Calculations on Pd2Ni7 in #189 with MACE-MPA-0 (machine-learned potential) yield a compression modulus of 182 GPa.
With PBEsol, we obtain for AlBN2 in #156 a compression modulus of 253 GPa.
With PET-MAD-S 1.6 (machine-learned potential), we obtain for Zn4SSe2Te in #121 a compression modulus of 59 GPa.
With r2SCAN, we obtain for SnTaBa2O6 in #123 a compression modulus of 131 GPa.